a parallel bilayer of boron phosphide on WS2 in AbA Ca stacking (sites lettered from the bottom, anions in capitals, strained to a common lattice) was studied in LDA (remark: not checked against measurements), where its energy relative to AbA Bc stacking equals 45.31 meV per unit cell, its interlayer spacing between the facing atomic planes equals 3.535 Å, its electrostatic potential step (vacuum above minus below) equals 171.3 mV and its interlayer breathing mode of rigid layers equals 46.0 cm-1.
Within r2SCAN+rVV10, a parallel bilayer of boron phosphide on MoS2 with its upper layer shifted 7/12 of the cell's long diagonal from AbA Ab stacking (sites lettered from the bottom, anions in capitals, strained to a common lattice, AbA Bc is at 1/3) (remark: not checked against measurements) is found to have an energy relative to AbA Bc stacking of 33.26 meV per unit cell, an interlayer spacing between the facing atomic planes of 3.593 Å and an electrostatic potential step (vacuum above minus below) of 173.5 mV.